Compound	Symmetry	Method	Calculated band gap [eV]
H4 Li2 Pt1	P4_2/mnm, tetragonal	r2SCAN+rVV10	2.69